First-principles data

tetragonal CaScHfPt2 (I-4m2) was studied in r2SCAN meta-GGA (remark: metallic, and in good metals electrons carry most of the heat), where its B/G ratio equals 3.61, its P-wave velocity V_P equals 3.88 km s⁻¹, its shear sound velocity equals 1.74 km s⁻¹, its mean acoustic wave velocity equals 1.97 km s⁻¹, its T_D equals 207 K and its lower limit of lattice thermal conductivity equals 0.51 W/(m K).

tetragonal SrMg2PtAu (I4mm) was studied in r2SCAN meta-GGA (remark: metallic, and in good metals electrons carry most of the heat), where its B/G ratio equals 2.72, its P-wave velocity V_P equals 3.54 km s⁻¹, its shear sound velocity equals 1.76 km s⁻¹, its mean acoustic wave velocity equals 1.97 km s⁻¹, its T_D equals 208 K and its lower limit of lattice thermal conductivity equals 0.49 W/(m K).

Within r2SCAN meta-GGA, trigonal SrCaRu2O8 (P-3m1) is found to have a B/G ratio of 4.84, a P-wave velocity V_P of 4.43 km s⁻¹, a shear sound velocity of 1.78 km s⁻¹, a mean acoustic wave velocity of 2.02 km s⁻¹, a T_D of 231 K and a lower limit of lattice thermal conductivity of 0.66 W/(m K).

Cu2CdO4 (I41/a) was studied in r2SCAN meta-GGA, where its B/G ratio equals 2.65, its P-wave velocity V_P equals 5.76 km s⁻¹, its shear sound velocity equals 2.89 km s⁻¹, its mean acoustic wave velocity equals 3.24 km s⁻¹, its T_D equals 438 K and its lower limit of lattice thermal conductivity equals 1.3 W/(m K).

rhombohedral RbEuS2 (R-3m) was studied in r2SCAN+rVV10, where its B/G ratio equals 1.74, its P-wave velocity V_P equals 4.06 km s⁻¹, its shear sound velocity equals 2.32 km s⁻¹, its mean acoustic wave velocity equals 2.57 km s⁻¹, its T_D equals 251 K and its lower limit of lattice thermal conductivity equals 0.52 W/(m K).

Within r2SCAN meta-GGA, PtSiSb (P21/c) is found to have a B/G ratio of 1.65, a P-wave velocity V_P of 5.01 km s⁻¹, a shear sound velocity of 2.90 km s⁻¹, a mean acoustic wave velocity of 3.22 km s⁻¹, a T_D of 355 K and a lower limit of lattice thermal conductivity of 0.82 W/(m K).

Within r2SCAN meta-GGA, monoclinic vanadium sesquisulfide (P2_1/m) is found to have a B/G ratio of 1.50, a P-wave velocity V_P of 6.06 km s⁻¹, a shear sound velocity of 3.60 km s⁻¹, a mean acoustic wave velocity of 3.99 km s⁻¹, a T_D of 459 K and a lower limit of lattice thermal conductivity of 1.1 W/(m K).

monoclinic Ba4Te3S (P2/c) was studied in r2SCAN+rVV10, where its B/G ratio equals 1.74, its P-wave velocity V_P equals 3.53 km s⁻¹, its shear sound velocity equals 2.02 km s⁻¹, its mean acoustic wave velocity equals 2.24 km s⁻¹, its T_D equals 194 K and its lower limit of lattice thermal conductivity equals 0.36 W/(m K).